Formula & Space group & System & Theory & Remark & Result \\
\hline
NaSi6 & No. 63 & r2SCAN-relaxed structure, a < b < c & r2SCAN + Boltzmann transport with a constant mean free path & not checked against measurements & orbital contribution to the transverse MR ratio (3-axis avg., B·λ = 100 T·nm) 0.90 %; orbital contribution to the transverse MR ratio (3-axis avg., B·λ = 1000 T·nm) 38 %; orbital contribution to the longitudinal magnetoresistance at Bλ = 100 T nm, averaged over x, y and z 0.48 %; orbital contribution to the longitudinal magnetoresistance at Bλ = 1000 T nm, averaged over x, y and z 21 % \\
diamond cubic Si & - & Ti at a substitutional site (Ti(Si)), net magnetization 0 μB (q = 0), 1 μB (q = -1) & DD-r2SCAN & such values missed their lab check & full width at half maximum of the emission band at 0 K for electron capture at charge 0 0.06 eV; PL band width W(0 K) for hole capture by the -1 state 0.06 eV \\
Ta4N3 & No. 139 & Cu in solid solution, ordered alloy, μ at each rich limit fixed by the pure element or where vacancies form spontaneously, secondary phases not included & r2SCAN & this method missed its lab check & Ta-rich equilibrium activation enthalpy of diffusion via V_Ta, with its most stable site as the zero of energy 4.36 eV; equilibrium activation energy for diffusion by the Ta vacancy mechanism, relative to its most stable site (N-rich limit) 4.08 eV \\
ethylbenzene/Mo(111) adlayer system & - & 1.2 nm² cell, PhEt: ethylbenzene & rev-vdW-DF2 & - & work function at a coverage of 3.3 per nm² 2.96 eV; average Bader charge per adsorbate at a coverage of 3.3 nm⁻² -0.76 e \\
aqueous cleavage of the Si-O bond of Si(OH)3-OAl(OH)3⁻ (a cluster model of a silicate of Al) by HF with H3O⁺ & - & 3 additional explicit water molecules, 1 M preassociated etchant, associative pathway & PBE0-D3(BJ)/SMD//B3LYP-D4 & this method missed its lab check; the metal has fewer neighbors than in many solids, so may react far more easily than its film; the metal may hold too few waters; forms with a further bridge, which can be much lower, were left out & ΔG‡ at 25 °C (maximum rise in G from the reactants or any prior minimum) 60.9 kJ/mol; log10 of the per-bond transition state theory rate in s⁻¹ at 25 °C with 1 M preformed etchant complex 2.1 \\
a-In-Zn-O (cation ratio In:Zn = 1:1) & - & In atom (neighbours O at 2.11, 2.11, 2.18 and 2.20 Å; H at 1.86 Å; nearest metal Zn at 3.03 Å; 1.86 Å from the defect) at an O vacancy holding one H (charge +1; as H on metal; the missing O was bonded to 2 In and 1 Zn; nearest metals Zn at 1.9 Å, In at 1.9 Å, In at 2.1 Å, Zn at 3.4 Å and Zn at 3.5 Å) & r2SCAN & not checked against measurements; a learned potential made the glass; without the cell's charged background, about 0.2 eV higher per unit of positive charge; with the core hole its sign may differ & In 1s BE shift (initial state only) vs. mean In BE of the defect-free film 0.48 eV; In 1s BE shift (initial state only, same atom, defective minus pristine) 0.73 eV \\
alpha-GeTe & R3m & Cl on Te's site & DD-RSH-CAM + a hydrogenic model with r2SCAN's band mass & spin-orbit coupling matters here, and is left out; this method missed its lab check & E(+1/0) - E_VBM 0.55 eV; E_CBM - E(+1/0) 0.00 eV \\
clean (110) facet of W & - & reaction Hf(OtBu)4 → C16H35HfO4* + H* (by C-H scission; Hf(OtBu)4 = tetrakis(tert-butoxo)hafnium), lateral cell area 1.48 nm², under 10 Pa of gas & transition-state theory on optB88-vdW//r2SCAN+rVV10 & r2SCAN+rVV10 missed its lab check on sticking probabilities & activation energy of the reaction from the adsorbed state, from the local Arrhenius slope at 250 °C 0.41 eV; log10 of the surface reaction rate constant relative to the adsorbed state, k in s⁻¹, T = 250 °C 9.3; lg(k_rev/s⁻¹), T = 250 °C 4.5; log10 of the reaction probability at 250 °C 0.0 \\
wurtzite GaN & No. 186 & W at the Ga position (W(Ga)), net magnetization 0 μB (q = +3), 1 μB (q = +2) & HISS & this method missed its lab check & E(+3/+2) - E_VBM 1.69 eV; E_CBM - E(+3/+2) 2.37 eV \\
Fe + Pd system (two neutral atoms in free space) & - & lowest state found, referenced to the free atoms & scalar-relativistic LDA & not checked against measurements & energy relative to the separated atoms at R = 1.3 Å 24.49 eV; energy relative to the separated atoms at R = 1.4 Å 13.86 eV; energy relative to the separated atoms at R = 1.5 Å 7.135 eV; energy relative to the separated atoms at R = 1.6 Å 2.680 eV; energy relative to the separated atoms at R = 1.8 Å -1.795 eV; energy relative to the separated atoms at R = 2 Å -3.246 eV \\
La5B2N6 & No. 12 & relaxed using the r2SCAN functional, b the shortest axis and a the longest & r2SCAN with spin–orbit coupling + Boltzmann transport with a constant relaxation time & the same calculation in r2SCAN missed its lab check on Hall coefficients for a constant mean free path; so anisotropic that a polycrystal's value can lie far from the mean & ordinary Hall coefficient R0 in the weak-field limit at 295 K, averaged over directions (negative for electron-like carriers) -23.2 ×10⁻¹⁰ m³/C \\
Si2Cl6 on a free-standing graphene monolayer & - & not dissociated, surface concentration 0.77E14 cm-2 & r2SCAN+rVV10 & not checked against measurements & Ead (negative values indicate attraction to the surface) -0.47 eV \\